Simulation summary

SnSi3CGe3 (010) surface (Cm), thickness t = 9.6 Å
functional: PBEsol
WF: 4.7 eV